Compound & Case & Functional & Remark & Energy relative to AcBbA BaAcB stacking [meV per unit cell] & Interlayer spacing between the facing atomic planes [Å] \\
\hline
bilayer of α-In2Se3-type Al2Se3 (fourfold side down) on α-In2Se3-type Al2Se3 (fourfold side up) midway between AcBbA BaAcB and AcBbA CbBaC stacking & sites lettered from the bottom, anions in capitals & optB86b-vdW & not checked against measurements; sensitive to the choice of valence shells & 12.15 & 3.398 \\